Within r2SCAN+rVV10, monoclinic BeB2H8 in No. 15 is found to have a magnitude of the B quadrupole coupling constant of 0.984 MHz and a highest nuclear quadrupole resonance frequency of boron of 0.540 MHz.
Within r2SCAN+rVV10, trigonal RbCsB2Cl8 in No. 147 is found to have a magnitude of the Rb quadrupole coupling constant of 2.30 MHz, a highest nuclear quadrupole resonance frequency of rubidium of 1.15 MHz, an EFG tensor eigenvalue Vzz for B of -0.086 ×10²¹ V/m², a ηQ(B) of 0.00, a magnitude of the B quadrupole coupling constant of 0.084 MHz and a highest nuclear quadrupole resonance frequency of boron of 0.042 MHz.
tetragonal GaAu2SrGe in No. 129 was studied in r2SCAN, where its magnitude of the Ga quadrupole coupling constant equals 8.73 MHz, its highest nuclear quadrupole resonance frequency of gallium equals 4.36 MHz, its EFG tensor eigenvalue Vzz for Ge equals 2.37 ×10²¹ V/m², its ηQ(Ge) equals 0.00, its magnitude of the Ge quadrupole coupling constant equals 11.2 MHz and its highest nuclear quadrupole resonance frequency of germanium equals 1.87 MHz.
tetragonal ZnNiBa2N in No. 123 was studied in r2SCAN, where its magnitude of the Zn quadrupole coupling constant equals 9.32 MHz and its highest nuclear quadrupole resonance frequency of zinc equals 2.80 MHz.